Calculated properties

crystal & space group & case & functional & scalar surface stress ½ Tr f (positive if tensile) [N/m] \\
\hline
(010) ordered PbZr$_{0.4}$Ti$_{0.6}$O$_3$ surface & Pmm2, orthorhombic & half a plane of PbO termination above ZrO$_2$, PbO and TiO$_2$ & r²SCAN & 2.7 \\
(0001) hcp hafnium surface & - & Hf termination above Hf & r²SCAN & 1.2 \\
(101) RbHg$_2$ surface & Imma, orthorhombic & Rb termination above 2 Hg & r²SCAN & 0.3 \\
C15H12CoN6O3 & P-1 & (100) surface, ending in N (out of CNH2) over N, C (out of C3NH), C, C, 2 C, H, C2NH (out of C3NH), C, C, NH, CH2 (out of CNH2) and H & r2SCAN+rVV10 & -0.1 \\
(001) CePtZn surface & Pnma, orthorhombic & Ce termination above Pt & r²SCAN & 1.2 \\
Co2NbGa & Fm-3m & (100) surface, ending in half a plane of Co over NbGa & r²SCAN & 3.0 \\
(100) C$_9$H$_7$AgBF$_4$N$_7$ surface & P2$_1$/m, monoclinic & 2 H termination above 2 H, 2 C (out of C$_4$N$_2$), 2 C, 2 C, 3 N, 2 H, C$_2$N$_2$ (out of C$_4$N$_2$), F and F & r2SCAN+rVV10 & -0.1 \\
(101) Y$_2$Sc$_4$Ge$_3$O$_2$ surface & I4/mmm, tetragonal & ScO termination above Y & r²SCAN & 1.7 \\
(101) ThCr2Si2-type BaRu$_2$As$_2$ surface & - & half a plane of Ba termination above Ru & r²SCAN & 0.9 \\
(103) NpPd$_2$Si$_2$ surface & I4/mmm, tetragonal & Pd termination above Si & r²SCAN & 1.1 \\
CePt2B & P6222 & (0001) surface, ending in half a plane of B over CePt2 & r²SCAN & 0.2 \\
(101) CaRh$_2$Ge$_2$ surface & I4/mmm, tetragonal & half a plane of Ca termination above Rh & r²SCAN & 0.5 \\